Calculated properties

r²SCAN on r²SCAN+rVV10 geometries run on clean β-Si3N4(0001) surface, surface N atom (bonded to 2 Si, and to Zr of the adsorbate; 0.3 Å below the adsorbate-free surface's top heavy atom; one of 3 alike) beside intact adsorbed ZrCl4, adsorbate coverage of 0.67 per nm² (remark: the surface is metastable, as it has a lower form) finished: ground-state partial charge on N from Bader analysis = -2.12 e, final-state Bader charge of N, including the core-hole charge = -1.64 e